TiIr6Rh in Fm-3m was studied in HSE (remark: doubtful), where its electronic density of states near the Fermi level (within about 0.2 eV) equals 0.763 states/eV per atom.

Zr3S2Se4 in R3 (-2% uniaxial strain along [0001]) was studied in r2SCAN+D3(BJ), where its strain energy equals 1.244 meV/atom and its tension-positive uniaxial stress equals -0.847 GPa.

Within DFT-LDA, Ca10CuAg in I4/mmm is found to have a volume of 33 A^3/atom.

Within AM05, Sr2Ca4Te3Se3 in C2/m (remark: doubtful) is found to have an average electron effective mass of 0.38 m0.

HfTaV2Ge2 in P4mm was studied in PET-OMAD-S (machine-learned potential), where its volume equals 15 A^3/atom.

Within HSE, Cd2Mg2SSe3 in P3m1 is found to have a lattice parameter along the a axis of 4.244 Å, a length of lattice vector c of 13.73 Å, a calculated density of 4.206 g/cm³ and an average nearest-neighbor distance of 2.560 Å.

Within MACE-MPA-0 (machine-learned potential), Ba2SrMgS4 in P2/m is found to have a volume of 28 A^3/atom.

barium aluminum tantalate in Fm-3m was studied in GGA-PBEsol, where its incompressibility equals 176 GPa.

Within HSE, CsH2SI in Pmma (remark: doubtful: it relaxed to a cell whose proportions differ from the given one's by over 8%) is found to have a computed VBM–CBM gap of 4.8 eV.

Within r2SCAN+D3(BJ)-ATM, BaCaOS in P63mc (remark: doubtful) is found to have a hole eff. mass (directional harmonic avg.) of 2.927 m0.

CoNiCd2 in P4/mmm was studied in DFT-LDA, where its volume equals 14 A^3/atom.

Within rMS-RPBEl, ScWV4 in F-43m is found to have a formation energy of 0.2 eV atom⁻¹.